Simulation summary

The reaction RuO4 → RuO3* + O* at a full inhibitor layer of butanal (bound by butanal → C4H7O* + ½ H2; 3.8 per nm²) on clean Ru(0001) surface (1.57 nm² surface unit cell) was studied in rev-vdW-DF2//r2SCAN+rVV10 (remark: not checked against measurements; the inhibitors move aside, over an unknown barrier; the top may be a constrained point on the way into the layer), where its transition-state energy (relative to the separated reactants) equals -0.26 eV and its shift of the transition-state energy by the inhibitor (inhibited less uninhibited surface, each at its best site) equals 4.28 eV.